HSE run on Cd3PbSe4 [Pmmm] finished: theoretical bandgap energy = 0.00 eV
vdW-DF3-opt2 run on titanium niobium selenide TiNbSe4 [No. 10], (001)-plane biaxial strain: +2% finished: DOS within ~0.2 eV of E_F = 0.545 states/eV per atom, strain energy per atom = 7.509 meV atom⁻¹, average of the two in-plane principal stresses (tension taken as positive) = 2.711 GPa
PET-MAD-S 1.6 (machine-learned potential) run on Hg3Cd5S5Se3 [No. 156] finished: frequency of the lowest Γ-point optical mode (negative values denote imaginary frequencies) = 14.38 cm^-1
LDA run on ZnIn2Te2Se2 [C2] finished: theoretical bandgap energy = 0.55 eV
r²SCAN run on magnesium cadmium zinc oxide MgCd2Zn2O5 [No. 44] (remark: without LO-TO splitting) finished: top zone-centre optical mode = 584 cm^-1
HSE run on LaLuAg2Cu2Zn6 [No. 44] finished: DOS within ~0.4 eV of E_F = 0.397 states/eV per atom, alloy formation enthalpy from the P-6m2 parent compounds LaAgCuZn3 and LuAgCuZn3 = 7.418 meV atom⁻¹
r²SCAN run on indium gallium antimonide In5GaSb6 [No. 156] (remark: without LO-TO splitting) finished: top zone-centre optical mode = 200 cm^-1
GGA-PBEsol run on La3PS2 [No. 71] finished: frequency of the lowest Γ-point optical mode (negative values denote imaginary frequencies) = 95.80 cm^-1
r²SCAN run on Sr2Mg2PdPtSi4 [C222], +2.25% biaxial strain in the (100) plane finished: frequency of the lowest Γ-point optical mode (negative values denote imaginary frequencies) = 69.78 cm^-1
MACE-MPA-0 (machine-learned potential) run on lutetium copper oxide Lu3CuO6 [No. 2], uniaxial [100] strain of +3%, laterally clamped (remark: without LO-TO splitting) finished: top zone-centre optical mode = 589 cm^-1
LDA run on CuAgCdSnS4 [No. 82] (remark: doubtful: it includes the strain energy of another functional's geometry) finished: alloy formation enthalpy from the I-42m parent compounds Cu2CdSnS4 and Ag2CdSnS4 = -4.076 meV atom⁻¹
OFR2 run on Cu2Sb-type MnAlGe [P4/nmm] finished: magnetic moment per atom = 0.71 μB/atom [measured: saturation moment per atom = 0.567 μB (Cu2Sb type)]
r²SCAN run on Sr2CuO2Br [No. 166] (remark: without LO-TO splitting) finished: top zone-centre optical mode = 646 cm^-1
HSE run on barium zinc silicide Ba2ZnSi [No. 160] finished: theoretical bandgap energy = 0.00 eV
HSE12s run on lithium silver bismuth bromide Li2AgBiBr6 [No. 146], (0001)-plane biaxial strain: +2% finished: theoretical bandgap energy = 3.66 eV
r²SCAN run on lead magnesium selenide Pb3MgSe4 [No. 123] finished: directional harmonic mean hole mass ⟨1/m_h*⟩⁻¹ = 0.126 m₀
r2SCAN+rVV10 run on Ni4AlGe3 [Im-3m] finished: DOS within ~0.2 eV of E_F = 0.363 states/eV per atom
DD-RSH-CAM run on indium gallium aluminum antimonide InGa2AlSb4 [No. 82] finished: theoretical bandgap energy = 0.85 eV
r²SCAN run on monoclinic hafnium molybdate [No. 15], uniaxial [100] strain of +3% finished: atomic volume = 12.9 Å³ per atom
HSE run on CaIrSn intermetallic [No. 129], under 6 GPa pressure finished: atomic volume = 21.5 Å³ per atom
LDA run on strontium gold germanide Sr2Au3Ge [No. 166] (remark: doubtful: it includes the strain energy of another functional's geometry) finished: formation enthalpy = -0.59 eV/atom
r²SCAN run on ordered Sn0.25Ge0.625Si0.125 [No. 160] finished: formation enthalpy = 0.12 eV/atom
GGA-PBEsol run on AgIn4Sb [C2/m] finished: lattice parameter a = 6.018 Å, b-axis lattice constant = 9.463 Å, cell length c = 5.632 Å, D_calc = 7.901 g/cm³, nearest-neighbor distance averaged over all atoms = 3.062 Å, ∠(a, c) of the conventional cell = 115.5 °
GGA-PBEsol run on barium manganese antimonide BaMnSb [No. 129] (remark: not the ground state) finished: DOS within ~0.2 eV of E_F = 0.727 states/eV per atom, spin polarization near E_F = -80.78 %, Hill shear modulus = 18.16 GPa, polycrystalline Young's modulus (Hill) = 47.48 GPa, single-crystal elastic constant C11 = 81.46 GPa, single-crystal elastic constant C12 = 15.04 GPa